Simulation summary

Q: What does r2SCAN meta-GGA give for AlFe3Te2 (space group P63/mmc, #194)?
A: The formation energy is -0.11 eV per atom.

Task: estimate the r2SCAN+U+rVV10 result for MoFeO4Cl (space group P4/nmm, #129).
Answer: formation energy -1.67 eV per atom